Calculated properties

We ran r2SCAN ΔSCF on r2SCAN+rVV10 geometries on a surface Si atom (bonded to 3 N, and to N of the adsorbate; 0.2 Å below the adsorbate-free surface's top heavy atom; one of 3 alike) beside intact adsorbed Hf(NEtMe)4 on pristine β-Si3N4(0001) (θ = 0.67 nm⁻²) (remark: its lab check passed, but had no case like this; the surface is metastable, as it has a lower form; partly dissociated, with a bond stretched by over 18%) and found that its Si 2p3/2 BE (vs. E_vac of the adsorbate-free surface, one-point calibration to experiment) is 107.07 eV, its Si 2p3/2 core-level shift with respect to the substrate line is 0.26 eV, its Si 2p3/2 XPS shift due to initial-state effects, measured from the substrate's own peak is 0.34 eV and its final-state contribution to the Si 2p3/2 core-level shift relative to the substrate peak is -0.08 eV.
We ran optB86b-vdW on r2SCAN geometries on vacancy-mediated migration of Pd in Ru2Al3 (I4/mmm) (Pd on an Al site next to an Al vacancy, the lowest-energy complex having Pd shifted to Ru's site, μ limits set by elemental references or spontaneous vacancies, other phases excluded) (remark: the same calculation in r2SCAN missed its lab check; an upper bound; diffusion in real samples may be far faster) and found that its diffusion activation energy at the equilibrium vacancy concentration under Ru-rich conditions is 2.63 eV and its diffusion activation energy at the equilibrium vacancy concentration under Al-rich conditions is 3.74 eV.
We ran HSE06 on r2SCAN geometries on an O atom (bonded to 2 In and 1 Zn at 1.99 to 2.05 Å) in a-InGaZnO (In:Ga:Zn = 2:3:1) (pristine, quenched model 4) (remark: such values missed their lab check; a learned potential made the glass) and found that its ¹⁷O C_Q is 6.17 MHz.
When the conversion of surface-bound CH3CH2I to surface-bound C2H5 and one I adatom on Mo(110) with acac preadsorbed at an areal density of 2.3 nm⁻² (1.75 nm² cell, acac: acetylacetonate) is calculated with r2SCAN+rVV10//rev-vdW-DF2 (remark: the same calculation in rev-vdW-DF2 missed its lab check on clean surfaces' barriers; the layer has a lower arrangement that the search missed; the clean surface's cell may differ in width), the transition-state destabilisation relative to the clean surface, both energies referenced to the gas (positive = less stable) is 0.88 eV.
When a Ga atom (bonded to 4 O; 3.16 Å from the defect) at interstitial H (charge +1; as a hydroxyl; nearest metals In at 2.5 Å, In at 2.5 Å, In at 2.7 Å, Ga at 2.7 Å and Ga at 2.7 Å) in amorphous In-Ga oxide (In:Ga = 1:2) is calculated with HSE06 on r2SCAN geometries (remark: such values missed their lab check; a learned potential made the glass), the ⁷¹Ga quadrupole coupling constant (C_Q) is 10.7 MHz.
When the Si_{Hf}–Ta_{Hf} center in ordered Hf0.5Zr0.5O2 (Pc) (polar orthorhombic, layer-by-layer Hf/Zr ordering on (001), defect charge -1) is calculated with r²SCAN, the net atomic charge from Bader analysis for one O atom 3.8 Å from the center of the defect is -1.31 e, the net atomic charge from Bader analysis for one Hf atom 4.3 Å from the center of the defect is 2.65 e, the net atomic charge from Bader analysis for one O atom 4.8 Å from the center of the defect is -1.32 e, the Zr Bader charge (mean of 2 atoms, 5.2 Å from defect centre) is 2.66 e and the net atomic charge from Bader analysis for one O atom 5.9 Å from the center of the defect is -1.32 e.
We ran r2SCAN+rVV10 on polar orthorhombic (Pca21) ZrO2 with Ba on 6.25% of the cation sites and W on 6.25% of the cation sites (stress-free, one quasi-random Zr28Ba2W2O64 cell, uniform polarization reversal with the polar and spacer layers swapping roles) and found that its mean anion–cation relative displacement is 0.531 angstrom and its anion effective charge Z_eff averaged over its displacement is -1.98 e.
When zb-Al0.67Sc0.33N:Zn,Si with Zn on 2.08% and Si on 2.08% of cation sites (zero stress, one Al30Sc16SiZnN48 special quasirandom structure (SQS)) is calculated with PBEsol (remark: not checked against measurements), the energy relative to the wurtzite phase is 95.9 meV per formula unit.
We ran RPBE on Ag3Sn (Pmmn) (D0a with b < c < a, relaxed shear, slip plane (010), shear direction [100]) and found that its τ_true(γ = 12.2%) is 1.94 GPa, its τ_true(γ = 14%) is 1.91 GPa and its τ_true(γ = 17.5%) is 1.78 GPa.
When one adsorbed V atom on an Al(111) substrate is calculated with transition-state theory on r2SCAN+rVV10 (remark: this method missed its lab check on barriers; only a scale, as the barrier is under 3 kT), the single-path hopping rate in the most favorable direction at 25 °C is 3.2e+11 s⁻¹, the single-path hopping rate in the most favorable direction at 100 °C is 4.8e+11 s⁻¹, the single-path hopping rate in the most favorable direction at 250 °C is 7.7e+11 s⁻¹ and the single-path hopping rate in the most favorable direction at 400 °C is 1e+12 s⁻¹.
When monoclinic P21/c ZrO2 co-doped with Ca (6.25%) and Mo (6.25%) on the cation sublattice (zero stress, one Zr28Ca2Mo2O64 special quasirandom structure (SQS)) is calculated with r2SCAN+rVV10, the Ca effective coordination number is 6.7, the average bond distance of Ca to its bonded neighbors is 2.289 angstrom, the Zr effective coordination number is 6.6, the average bond distance of Zr to its bonded neighbors is 2.139 angstrom, the Mo effective coordination number is 6.0 and the average bond distance of Mo to its bonded neighbors is 1.958 angstrom.
We ran r2SCAN ΔSCF on the Ga_{Si}–C_{i} center in 4H-silicon carbide (4H polytype, charge -1, on the Si site with 4 C at 1.88 to 1.89 Å and the C site with 4 Si at 1.88 to 1.90 Å, atom: C with 1 C at 1.35 Å, 2 Si at 1.78 to 1.87 Å and 1 Ga at 2.14 Å, part of the defect) (remark: such values missed their lab check) and found that its C 1s core-level binding energy shift relative to the average over C sites in the perfect crystal is -0.58 eV, its initial-state C 1s binding-energy shift with respect to the C site average in the pristine crystal is -0.40 eV and its core-hole screening component of the C 1s XPS chemical shift with respect to the mean over carbon sites in the defect-free crystal is -0.18 eV.